Computed values

HfZrMo4O16 (space group #5) was studied in GGA-PBEsol, where its optical absorption threshold at 10 per micron equals 3.336 eV, its refractive index at 589 nm equals 2.599, its extinction coefficient at 589 nm equals 0.000 and its refractive index at 193 nm equals 2.155. PbSrSbBr (space group R3m) was studied in MS0, where its optical absorption threshold at 10 per micron equals 1.748 eV, its 589 nm reflectivity equals 33.90 %, its refractive index at 589 nm equals 3.623, its extinction coefficient at 589 nm equals 0.744, its refractive index at 193 nm equals 0.858 and its extinction coefficient at 193 nm equals 1.168.